Calculated properties

Compound  Symmetry  Functional  Volume [Å^3/atom]
YNiCuSi2  I-4m2  DFT (r2SCAN)  15.2